orthorhombic Al2Ti2CN(010) surface in Imm2, No. 44, thickness t = 8.3 Å
functional: PBEsol
E_vac − EF: 3.83 eV

cubic ordered Sn0.125Si0.875C in F-43m, No. 216
functional: r2SCAN
Poisson's ratio (Voigt–Reuss–Hill average): 0.174
hardness (Vickers, empirical estimate): 26.65 GPa
longitudinal wave velocity of the polycrystalline aggregate: 10.73 km s⁻¹
S-wave velocity of the polycrystalline material: 6.739 km s⁻¹
elastic Debye temperature θD: 993.6 K

hexagonal Al3Ir2Mn3 in P-6m2, No. 187, Zn-on-Al substitution (9-fold site), 16.7% Zn doping
functional: PBEsol
remark: doubtful: the average over energy may be far from the value at the Fermi level itself, and can even change the other way
spin polarization P close to the Fermi level: -14.38 %

monoclinic AlB3N2P2(010) surface in Cm, No. 8, thickness t = 4.6 Å
functional: PBEsol
electron affinity (EA): 5.01 eV

monoclinic ordered Sn0.5Ge0.5SSe in Pm, No. 6, two-dimensional crystal, 3 ML
functional: PBE+D3(BJ)
remark: doubtful
electron affinity (EA): 5.40 eV

WC-type NbN in P-6m2, (11-20) surface, 5.9 Å film
functional: PBE
γ_surf: 2.83 J m⁻²

orthorhombic ordered Cd0.5Hg0.5S0.5Te0.5 in Pmm2, No. 25, I-on-Te substitution (next to 2 Cd and 2 Hg), 1-in-8 replacement
functional: PBE
lattice parameter a: 4.435 Å
b: 4.519 Å
lattice parameter c: 12.66 Å
⟨d⟩ from the doped site to its 4 NNs: 3.161 Å
change in average atomic volume: 1.639 %

tetragonal scheelite BiVO4 in I41/a, (001) surface, 11.6 Å film
functional: optB86b-vdW
electron affinity (EA): 5.17 eV

SnCSi6 in Pm
functional: PET-OMat-S (machine-learned potential)
average volume per atom: 18.8 Å³/atom

AlB2N3 in Cc, (010) surface, 8.0 Å film
functional: PBEsol
theoretical bandgap: 2.44 eV

tetragonal Al5CuMoW in P4/mmm, No. 123, Ge-on-Al substitution (next to 6 Al, 2 Cu, 2 Mo and 2 W), 10% Ge doping
functional: PBEsol
lattice parameter a: 3.760 Å
lattice parameter c: 8.161 Å
⟨d⟩ from the doped site to its 12 NNs: 2.754 Å
change in average atomic volume: 0.051 %

tetragonal Ti2CN(110) surface in P4/mmm, No. 123, thickness t = 6.4 Å
functional: PBE
mean density of states in a window of roughly ±0.2 eV centred on EF: 0.310 states/eV per atom

low cristobalite (SiO2), (001) surface, thickness t = 8.8 Å
functional: r2SCAN
remark: doubtful: it includes the strain energy of another functional's geometry
γ_surf: 2.21 J m⁻²
expt.: SiO2 (phase not stated): mean surface energy 0.287 J/m² (surface free energy in vacuo)

trigonal ordered Sn0.5Si4.5C in P3, No. 143
functional: LDA
remark: doubtful: it includes the strain energy of another functional's geometry
ΔHf: 0.12 eV per atom

monoclinic ordered Sn0.5Ge0.5S2 in P2/m, No. 10
functional: r2SCAN+D3(BJ)
remark: doubtful: it includes the strain energy of another functional's geometry
ΔHf: -0.46 eV per atom

orthorhombic Ni5Co4Fe3 in Pmm2, No. 25
functional: EAM (force field)
compression modulus: 160 GPa

orthorhombic TiSi(100) surface in Cmmm, No. 65, thickness t = 9.0 Å
functional: WC
remark: doubtful: it includes the strain energy of another functional's geometry
γ_surf: 1.70 J m⁻²

orthorhombic ordered Cd0.75Zn0.25Se in Pmm2, No. 25
functional: LDA
average volume per atom: 26.0 Å³/atom

Mg3Au, (0001) film, about 8 Å thick, with Ag for the outermost Mg
functional: PBEsol
average nearest-neighbor distance: 2.669 Å
z_max − z_min of the atomic positions: 6.662 Å
dNN between a substituted site and the rest of the film: 2.616 Å

rhombohedral W2Hf2C3 in R-3m, No. 166, Cl-on-C substitution (next to 3 Hf and 3 W), 1-in-12 replacement
functional: r2SCAN+SOC
remark: doubtful: it includes the strain energy of another functional's geometry
energy of substitution: 2.93 eV

trigonal Mo3TiC2N2 in P-3m1, No. 164, P-on-C substitution, 12.5% P doping
functional: WC
mean density of states in a window of roughly ±0.4 eV centred on EF: 0.352 states/eV per atom

trigonal InTl3Cs4I8 in P-3m1, No. 164
functional: PET-OMAD-S (machine-learned potential)
elastic constant C44: 9.49 GPa
highest phonon frequency at q = 0 for the cell used in the calculation: 70.82 cm^-1
E_mix (ref. CsTlI2 and CsInI2, both P-3m1): -0.318 meV/atom
Poisson's ratio (Voigt–Reuss–Hill average): 0.346
longitudinal wave velocity of the polycrystalline aggregate: 1.890 km s⁻¹
S-wave velocity of the polycrystalline material: 0.918 km s⁻¹

orthorhombic Ni3Co3Fe2 in Pmmm, No. 47, Pt-on-Co substitution (next to 2 Co, 4 Fe and 6 Ni), 8.33% Pt doping
functional: PBEsol
remark: doubtful: the average over energy may be far from the value at the Fermi level itself, and can even change the other way
mean density of states in a window of roughly ±0.4 eV centred on EF: 0.889 states/eV per atom

rhombohedral CdCl2 in R-3m, No. 166, two-dimensional crystal, 4 ML
functional: HSE06
electron affinity (EA): 4.02 eV

rhombohedral NiO in R-3m, No. 166, Fe-on-Ni substitution, 1-in-14 replacement
functional: PBEsol
remark: doubtful: the moment doesn't fit the electron count, so bands are partly filled on this k-mesh
net magnetic moment of the simulation cell (spin only): 2.365 Bohr magnetons
largest local magnetic moment (spin contribution): 3.500 Bohr magnetons

monoclinic ordered W0.5Mo0.5Se0.25S0.25Te1.5 in Pm, No. 6
functional: rev-vdW-DF2
conduction-band effective mass: 0.54 m_0

Ge7Si3 in R3m, neutral Si vacancy (site 3 of 3), 30-atom cell
functional: r2SCAN
theoretical HOMO-LUMO energy gap ΔEHL: 0.000 eV

Cd2Ca2AsPCl2 in Pmm2
functional: PET-OMat-S+D3(BJ) (machine-learned potential)
average volume per atom: 27.4 Å³/atom

tetragonal ordered Ga0.8Al0.2As in I-4, No. 82, neutral As vacancy defect (next to 1 Al and 3 Ga), 30 atoms per supercell, pure elements as reference
functional: WC
remark: doubtful: it includes the strain energy of another functional's geometry
E_form: 3.58 eV

CuPtAl6 in P4/mmm
functional: PBE
average volume per atom: 15.2 Å³/atom

trigonal MoWReO9 in P3m1, No. 156
functional: PET-MAD-S 1.6 (machine-learned potential)
arithmetic mean of the Voigt and Reuss shear moduli: 114.6 GPa
Young's modulus E in the Hill approximation: 293.2 GPa
highest phonon frequency at q = 0 for the cell used in the calculation: 1011 cm^-1
Poisson's ratio (Voigt–Reuss–Hill average): 0.280
longitudinal wave velocity of the polycrystalline aggregate: 7.729 km s⁻¹
S-wave velocity of the polycrystalline material: 4.275 km s⁻¹

tetragonal ordered Sc0.5Al0.5N in P4/mmm, No. 123
functional: PET-OMat-S (machine-learned potential)
average volume per atom: 10.2 Å³/atom